DFT results

| formula | case | functional | remark | Gibbs free energy increase at 25 °C between the two points that define the ωB97M-V barrier [kJ/mol] |
|---|---|---|---|---|
| aqueous cleavage of the Sb-O bond of Sb(OH)2-OSb(OH)2 (a cluster model of the native oxide of a III-V compound of Sb) by OH⁻ | 3 further explicit waters, etchant at 1 mol/L, associative path | B3LYP-D4/C-PCM | this method missed its lab check | 26.8 |
| H$_2$PO$_4$⁻ attack on a Ti(OH)$_3$-OTi(OH)$_3$ cluster representing TiO$_2$ with Ti–O bond rupture in aqueous medium | 3 further explicit waters, etchant at 1 mol/L, a path on which the metal first binds the new group | B3LYP-D4/C-PCM | this method missed its lab check; the metal has fewer neighbors than in many solids, so may react far more easily than its film; the metal may hold too few waters; ωB97M-V's barriers on metals are below measured ones; forms with a further bridge, which can be much lower, were left out | 53.1 |
| aqueous Si(CH$_2$SiH$_3$)$_2$(OH)-CH$_2$SiH$_3$ + HF reaction (Si-C cleavage, SiC or SiCO cluster model) | 3 further explicit waters, etchant at 1 mol/L, dissociative path | B3LYP-D4/C-PCM | this method missed its lab check | 153.1 |
| the aqueous cleavage of the Si-N bond of SiF3-N(SiH3)2 (a cluster model of silicon nitride) by F⁻ | 3 further explicit waters, etchant at 1 mol/L, associative path | B3LYP-D4/C-PCM | this method missed its lab check; ωB97M-V's Si-N barriers are far below those from measured etch rates | 55.9 |
| Ge-N bond breaking by aqueous HF etchant on surface-oxidized Ge nitride (surface cluster model Ge(OH)$_3$-NHGe(OH)$_3$) | 3 further explicit waters, etchant at 1 mol/L, associative path | B3LYP-D4/C-PCM | this method missed its lab check | 21.9 |
| cleavage of the Si–N bond of the silicon nitride cluster model SiF3-NHSi(OH)3 by HF in aqueous solution | 3 further explicit waters, etchant at 1 mol/L, associative path | B3LYP-D4/C-PCM | this method missed its lab check; ωB97M-V's Si-N barriers are far below those from measured etch rates | 29.2 |
| Ge–Ge bond rupture on H₂O attack in aqueous medium (germanium represented by the cluster GeH(GeH$_3$)(OH)–GeH$_3$) | 3 further explicit waters, in pure water, direct path with no adduct | B3LYP-D4/C-PCM | this method missed its lab check; ωB97M-V's barriers for Ge and SiGe are far above those from measured etch rates | 146.8 |
| Si nitride Si-N bond cleavage by HF$_2$⁻ (Si(NH$_2$)F$_2$-N(SiH$_3$)$_2$ cluster, aqueous phase) | 3 further explicit waters, etchant at 1 mol/L, associative path | B3LYP-D4/C-PCM | this method missed its lab check; probably overstates the barrier, as another protonated group would leave first; ωB97M-V's Si-N barriers are far below those from measured etch rates | 50.2 |
| the aqueous cleavage of the Ge-Ge bond of GeH(SiH3)2-GeH3 (a cluster model of SiGe) by HF2⁻ | 3 further explicit waters, etchant at 1 mol/L, direct path with no adduct | B3LYP-D4/C-PCM | this method missed its lab check; ωB97M-V's barriers for Ge and SiGe are far above those from measured etch rates | 176.1 |
| attack of aqueous HCl that severs the Zn–O bond of Zn(OH)(H$_2$O)$_2$–OIn(OH)$_2$(H$_2$O) (a molecular model of indium, gallium, zinc or tin oxides such as IGZO or ITO) | 3 further explicit waters, etchant at 1 mol/L, its parts already together, a path on which the metal first binds the new group | B3LYP-D4/C-PCM | this method missed its lab check; the metal has fewer neighbors than in many solids, so may react far more easily than its film; the metal may hold too few waters; ωB97M-V's barriers on metals are below measured ones; forms with a further bridge, which can be much lower, were left out | 31.4 |
| aqueous reaction SiF$_2$NH(SiH$_2$NH)$_2$ (ring cluster model of silicon nitride) + HF$_2$⁻ with Si–N cleavage at SiF$_2$-NH | 3 further explicit waters, etchant at 1 mol/L, associative path | B3LYP-D4/C-PCM | this method missed its lab check; ωB97M-V's Si-N barriers are far below those from measured etch rates | 76.9 |
| aqueous cleavage of the Sn-O bond of Sn(CH3)(OH)2-OSn(OH)2CH3 (a cluster model of a tin-oxo resist) by OH⁻ | 3 further explicit waters, etchant at 1 mol/L, hydrolysis | B3LYP-D4/C-PCM | this method missed its lab check; rough, as its top isn't a saddle; the metal has fewer neighbors than in many solids, so may react far more easily than its film; the metal may hold too few waters; ωB97M-V's barriers on metals are below measured ones; forms with a further bridge, which can be much lower, were left out | 26.8 |
| HCl attack on an Al(OH)F(H$_2$O)-OAl(OH)$_2$(H$_2$O) cluster representing Al$_2$O$_3$ with Al–O bond rupture in aqueous medium | 3 further explicit waters, etchant at 1 mol/L, its parts already together, a path on which the metal first binds the new group | B3LYP-D4/C-PCM | this method missed its lab check; the metal has fewer neighbors than in many solids, so may react far more easily than its film; the metal may hold too few waters; ωB97M-V's barriers on metals are below measured ones; forms with a further bridge, which can be much lower, were left out | 65.0 |
| wet-chemical oxidation of the Si-H bond in Si(OH)$_2$F-H with aqueous PAA (peracetic acid) | 3 further explicit waters, etchant at 1 mol/L, multistep oxidation | B3LYP-D4/C-PCM | this method missed its lab check | 66.6 |
| the aqueous cleavage of the Si-Cl bond of Si(OSiH3)(OH)2-Cl (a cluster model of SiO2 with leftover Cl) by OH⁻ | 3 further explicit waters, etchant at 1 mol/L, direct path with no adduct | B3LYP-D4/C-PCM | this method missed its lab check | 59.2 |
| aqueous Si(OH)$_3$-C(SiH$_3$)$_3$ + HF reaction (Si-C cleavage, SiC or SiCO cluster model) | 3 further explicit waters, etchant at 1 mol/L, associative path | B3LYP-D4/C-PCM | this method missed its lab check; rough, as its top isn't a saddle | 116.8 |